Simulation summary

Calculations on MgNiN (P4/mmm, tetragonal) with DFT (r2SCAN) (remark: without LO-TO splitting) yield a highest zone-center phonon of 844 cm-1.
With rVV10, we obtain for SnBiSe (P3m1) an elastic constant C44 of 20.02 GPa and a Poisson's ratio (Hill average) of 0.276.